Simulation summary

[LAK ΔSCF on r²SCAN geometries] amorphous indium gallium zinc oxide with an atomic ratio of In:Ga:Zn = 1:1:2, In atom (with a share of the trapped electrons; neighbours O at 2.10, 2.10, 2.12 and 2.13 Å; nearest metal In at 2.93 Å; 2.44 Å from the defect) at an O vacancy (charge 0; the missing O was bonded to 2 In and 1 Ga; nearest metals In at 2.0 Å, In at 2.4 Å, Ga at 2.6 Å, Zn at 3.1 Å and In at 3.8 Å) (remark: not checked against measurements; a learned potential made the glass): core-level In 3d binding-energy shift (relative to its element's mean in the defect-free film) = -0.82 eV
[DFT-HSE06] ZrO2 (P42/nmc), interstitial H: highest stable charge = 1 e, lowest stable charge = -1 e